{"compound": "cupric fluoborate (Cu(BF4)2)", "space_group": "C2/m", "method": "r2SCAN+rVV10", "atomic volume [Å³/atom]": 11}
{"compound": "Ta2PbLi2O7", "space_group": "I4/mmm", "method": "r2SCAN", "m* of holes parallel to the (001) plane [m_e]": 0.74}